{"formula": "orthorhombic ordered Ge₀.₂₅Si₀.₇₅", "sg": "Cmcm", "xc": "PBE0@PBE", "calculated smallest direct gap [eV]": 1.679}
{"formula": "monoclinic Sn₄SOSeTe", "sg": "Pm", "xc": "HSE06@PBE", "calculated smallest direct gap [eV]": 1.111}